First-principles data

clean (001)-oriented monoclinic HfO₂ surface, F atom (bonded to 2 Hf of the surface; F-surface Hf 2.05 to 2.19 Å) of reacted ClF3 (split into ClF (on O) and 2 × F (on Hf)), adsorbate coverage of 0.95 per nm² by HSE06 ΔSCF on r²SCAN+rVV10 geometries (remark: its lab check passed, but had no case like this; the surface is metastable, as it has a lower form; other products may be lower) -> F 1s core ionization energy (relative to the vacuum level of the surface with no adsorbate, calibrated using one experimental peak) 691.15 eV